At the PBEsol level, B2Nb2SO7 (Cm) shows an average distance between each O atom and its closest neighbour of 1.475 Å and an average distance between each S atom and its closest neighbour of 1.890 Å.